Simulation summary

| formula | symmetry | system | functional | energy in LDA above the lower structure in its try's report [meV per atom] |
|---|---|---|---|---|
| CeCoB₄ | Pbam | compare: structure | LDA against the same structure relaxed again | 57 |
| tetragonal zirconium oxysulfide | P4/nmm | compare: structure | LDA against the same structure relaxed again | -45 |